Calculated properties

compound & symmetry & case & method & avg. 1NN radial relaxation around the defect (+ outward, − inward) [angstrom] & maximum atomic displacement in the host lattice [angstrom] \\
\hline
ordered Al$_{0.5}$Ga$_{0.5}$P & #115 & neutral aluminum vacancy, 32-atom host supercell & DFT-PBEsol & -0.134 & 0.135 \\
Si & Ia-3 & neutral Si vacancy, 32-atom cell & DFT-r2SCAN & -0.376 & 1.121 \\